DFT results

| crystal | symmetry | method | 450 nm reflectance [%] | 550 nm reflectance [%] | 633 nm reflectance [%] | 650 nm reflectance [%] |
|---|---|---|---|---|---|---|
| Zn11CuSr | C2/m | r2SCAN meta-GGA | 73 | 72 | 73 | 74 |
| Al2Pt2Ti | Pmmn | r2SCAN meta-GGA | 45 | 51 | 50 | 51 |
| FeCrNb2 | Fm-3m | r2SCAN meta-GGA | 61 | 65 | 68 | 69 |
| RhNiSc4 | C2/c | r2SCAN meta-GGA | 44 | 44 | 51 | 51 |
| ordered ZrAsSe0.5S0.5 | Imm2 | r2SCAN meta-GGA | 41 | 45 | 46 | 46 |
| Ir2Zr2Mg | Immm | r2SCAN meta-GGA | 48 | 41 | 47 | 48 |
| Sn2Pd4YLa | R-3m | r2SCAN meta-GGA | 33 | 41 | 46 | 47 |
| Sc4SbTeSe2 | P2/m | r2SCAN meta-GGA | 31 | 29 | 33 | 34 |
| SnGa6Ag8 | R-3 | r2SCAN meta-GGA | 77 | 79 | 80 | 80 |
| Bi2AuMg6 | P-62m | r2SCAN meta-GGA | 59 | 60 | 59 | 59 |
| Ir2RhTi4 | R-3m | r2SCAN meta-GGA | 50 | 47 | 51 | 51 |
| Sn4ZnPd3Ba2 | P-4m2 | r2SCAN meta-GGA | 42 | 57 | 62 | 62 |
| Cu2PtPd | Cmmm | r2SCAN meta-GGA | 55 | 59 | 66 | 66 |
| RuSrSb2 | P4/nmm | r²SCAN+rVV10 | 46 | 46 | 55 | 56 |
| GaZnFe2 | P4/mmm | r2SCAN meta-GGA | 48 | 48 | 50 | 50 |
| RhCo4Sc5 | P4/mmm | r2SCAN meta-GGA | 46 | 46 | 46 | 47 |